1. monoclinic Ca2RuIrO6 (#12): optB88-vdW (remark: doubtful) energy of mixing from CaIrO3 and CaRuO3 in the Cmcm structure 0.744 meV/atom